amorphous InGaZnO4 (cooled at 3 K/ps), O atom (neighbours Zn at 1.95 Å (which has 4 O), Ga at 1.97 Å (4 O), Zn at 2.02 Å (4 O), Zn at 2.18 Å (5 O)), defect-free, quenched sample 2 by r2SCAN (remark: not checked against measurements; a learned potential made the glass) → O 1s binding energy shift in the initial-state approximation, relative to the O mean in the pristine film 0.36 eV